First-principles data

interstitially incorporated B in amorphous W₃₆Si₁₄N₅₀, inserted into the largest voids, then relaxed, average over sites / PBEsol on r²SCAN geometries (remark: the same calculation in r2SCAN missed its lab check; a learned potential made the glass; the glass settled further at some sites; single hops understate the barrier to diffusion) / barrier of the easiest single hop 1.35 eV / solution energy at the easiest hop's saddle (against bulk B) 0.98 eV
interstitially incorporated Ag in amorphous TiB₂, inserted into the largest voids, then relaxed, average over sites / RPBE on r²SCAN geometries (remark: the same calculation in r2SCAN missed its lab check; a learned potential made the glass; the glass settled further at some sites; other atoms move most in some hops; single hops understate the barrier to diffusion) / barrier of the easiest single hop 2.69 eV / solution energy at the easiest hop's saddle (against bulk Ag) 4.01 eV
interstitially incorporated Zr in amorphous Ni₅₀Ta₅₀, inserted into the largest voids, then relaxed, average over sites / r2SCAN (remark: this method missed its lab check; a learned potential made the glass; single hops understate the barrier to diffusion) / barrier of the easiest single hop 1.71 eV